compound  space group  case  theory  remark  result
hexagonal Pt2Si3  P63/mmc  (11-20) face, 7.9 Å film  DFT-PBE  -  nearest-neighbor distance averaged over all atoms 2.400 Å; z_max − z_min of the slab's atomic positions 5.926 Å; shortest interatomic distance d_min 2.348 Å
orthorhombic ruthenium diboride  -  (1 0 0) face, 7.1 Å film  DFT-r2SCAN  -  nearest-neighbor distance averaged over all atoms 1.883 Å; z_max − z_min of the slab's atomic positions 5.575 Å; shortest interatomic distance d_min 1.713 Å
trigonal Pt2Al3  P-3m1  (10-10) face, 3.6 Å film  DFT-PBEsol  -  nearest-neighbor distance averaged over all atoms 2.461 Å; z_max − z_min of the slab's atomic positions 2.310 Å; shortest interatomic distance d_min 2.441 Å
monoclinic In5P2AsSb2  Cm  (0 1 0) face, 6.5 Å film  DFT-r2SCAN  -  nearest-neighbor distance averaged over all atoms 2.617 Å; z_max − z_min of the slab's atomic positions 5.132 Å; shortest interatomic distance d_min 2.524 Å
hexagonal mercury  P6/mmm  (11-20) face, 11.2 Å film  DFT-PBE  -  nearest-neighbor distance averaged over all atoms 3.286 Å; z_max − z_min of the slab's atomic positions 8.847 Å; shortest interatomic distance d_min 3.235 Å
PtAl  -  (001) slab, about 7 Å thick, with Ge for the outermost Al  DFT-PBEsol  -  nearest-neighbor distance averaged over all atoms 2.533 Å; vertical height h between the lowest and highest atoms 5.901 Å; first-neighbor distance from a substitutional site to the film's host atoms 2.564 Å
monoclinic Pb3Sn2S5  C2/m  (0 1 0) face, 6.3 Å film  DFT-PBE  -  nearest-neighbor distance averaged over all atoms 2.691 Å; z_max − z_min of the slab's atomic positions 4.826 Å; shortest interatomic distance d_min 2.593 Å
cubic lithium  Im-3m  (1 1 0) face, 9.7 Å film  DFT-PBEsol  -  nearest-neighbor distance averaged over all atoms 2.900 Å; z_max − z_min of the slab's atomic positions 7.109 Å; shortest interatomic distance d_min 2.900 Å
orthorhombic MoSSe  Pnma  two-dimensional (2D) nanosheet, 2 layers  r²SCAN+D3(BJ)  -  nearest-neighbor distance averaged over all atoms 2.440 Å; vertical height h between the lowest and highest atoms 9.843 Å; average spacing between neighboring layers 6.428 Å
BaNi2AsP  I4mm  (100) surface, 7.9 Å film  DFT-PBEsol  -  nearest-neighbor distance averaged over all atoms 2.414 Å; z_max − z_min of the slab's atomic positions 6.335 Å; shortest interatomic distance d_min 2.132 Å
IrRu2NiGe2  P-4m2  (001) surface, 6.2 Å film  DFT-PBE  -  nearest-neighbor distance averaged over all atoms 2.617 Å; z_max − z_min of the slab's atomic positions 3.970 Å; shortest interatomic distance d_min 2.616 Å
tetragonal RuNiSi2  P4/mmm  (1 1 0) face, 8.2 Å film  DFT-PBEsol  -  nearest-neighbor distance averaged over all atoms 2.411 Å; z_max − z_min of the slab's atomic positions 6.279 Å; shortest interatomic distance d_min 2.353 Å
rhombohedral HgZnSeTe  R3m  (11-20) face, 8.6 Å film  DFT-r2SCAN  -  nearest-neighbor distance averaged over all atoms 2.513 Å; z_max − z_min of the slab's atomic positions 7.045 Å; shortest interatomic distance d_min 2.388 Å
HfZrTi4N6  C2/m  (100) surface, 4.6 Å film  DFT-PBEsol  -  nearest-neighbor distance averaged over all atoms 2.102 Å; z_max − z_min of the slab's atomic positions 3.090 Å; shortest interatomic distance d_min 2.041 Å
monoclinic SnPtTe4  C2/m  (1 0 0) face, 10.9 Å film  DFT-PBEsol  -  nearest-neighbor distance averaged over all atoms 2.745 Å; z_max − z_min of the slab's atomic positions 8.605 Å; shortest interatomic distance d_min 2.689 Å
W2Mo3  -  (100) slab, about 13 Å thick ({211} on the underlying cubic axes), with Nb for the outermost Mo  DFT-PBEsol  -  nearest-neighbor distance averaged over all atoms 2.661 Å; vertical height h between the lowest and highest atoms 11.38 Å; first-neighbor distance from a substitutional site to the film's host atoms 2.594 Å
trigonal Au2Cu  P-3m1  (0001) face, 13.2 Å film  DFT-PBEsol  -  nearest-neighbor distance averaged over all atoms 2.645 Å; z_max − z_min of the slab's atomic positions 10.80 Å; shortest interatomic distance d_min 2.645 Å
hexagonal tantalum nitride  P63/mmc  (10-10) face, 12.5 Å film  DFT-PBEsol  -  nearest-neighbor distance averaged over all atoms 2.178 Å; z_max − z_min of the slab's atomic positions 11.27 Å; shortest interatomic distance d_min 2.103 Å
trigonal Ti2HfCN2  P-3m1  (10-10) face, 10.7 Å film  DFT-r2SCAN  -  nearest-neighbor distance averaged over all atoms 2.066 Å; z_max − z_min of the slab's atomic positions 9.458 Å; shortest interatomic distance d_min 1.971 Å
WC-type niobium nitride  P-6m2  (11-20) face, 5.8 Å film  DFT (LDA)  -  nearest-neighbor distance averaged over all atoms 2.092 Å; z_max − z_min of the slab's atomic positions 4.182 Å; shortest interatomic distance d_min 2.033 Å
tetragonal CeMn2Ge2  I4/mmm  (1 0 0) face, 7.9 Å film  DFT-PBEsol  doubtful  nearest-neighbor distance averaged over all atoms 2.502 Å; z_max − z_min of the slab's atomic positions 6.178 Å; shortest interatomic distance d_min 2.351 Å
SnGeSSe  R3m  (11-20) surface, 8.0 Å film  DFT-r2SCAN  -  nearest-neighbor distance averaged over all atoms 2.550 Å; z_max − z_min of the slab's atomic positions 6.331 Å; shortest interatomic distance d_min 2.505 Å
monoclinic TiGeSi  C2/c  (0 0 1) face, 6.5 Å film  DFT-PBE  -  nearest-neighbor distance averaged over all atoms 2.568 Å; z_max − z_min of the slab's atomic positions 4.771 Å; shortest interatomic distance d_min 2.459 Å
monoclinic Ag2Ni3Sn2  C2/m  (0 0 1) face, 14.9 Å film  DFT-PBEsol  -  nearest-neighbor distance averaged over all atoms 2.519 Å; z_max − z_min of the slab's atomic positions 13.19 Å; shortest interatomic distance d_min 2.417 Å